DFT-PBEsol predicts that calcium metastannate (CaSnO₃) (space group Imma, orthorhombic) has an energy relative to the R-3 structure of 29.57 meV/atom. PBEsol+DMFT predicts that PtNi₄ (space group I4/m, tetragonal) (uniaxial strain ∥ [110]: -4.5%) has a largest lasting moment of a d shell in the paramagnet of 0.326 μB, a largest instantaneous moment of a d shell of 1.051 μB and a mass enhancement of the quasiparticles of 2.039. DFT-PBEsol gives Sc2B3N5 (space group I-4m2) (at 2 GPa) a volume of 8.5 Å³/atom. r2SCAN+SOC gives Zn₂PbSeS₃ (space group Cm, monoclinic) a mean electron mass of 0.18 m_e.